When K4BeP2 (R-3m, no. 166) (temperature: 300) is calculated with Boltzmann equation in PET-MAD (on a structure that the potential relaxed and DFT didn't), the mean LTC at 300 K (phonon Boltzmann equation, machine-learned force field) is 1.40 W m-1 K-1, the maximum directional lattice thermal conductivity κ_lat at T = 300 K (BTE with MLIP force constants) is 1.40 W m-1 K-1, the phonon thermal conductivity κ_ph in the direction where it is lowest, from the Boltzmann equation with an ML potential at 300 K is 1.40 W m-1 K-1, the κ_L anisotropy (max/min) at 300 K from the phonon BTE with an ML potential is 1.05, the directionally averaged lattice thermal conductivity κ_L of the isotopically pure crystal at 300 K from the phonon BTE with an ML potential is 1.40 W m-1 K-1 and the average phonon linewidth-to-frequency ratio at 300 K from the Boltzmann transport equation with a machine-learned interatomic potential is 4.4 %.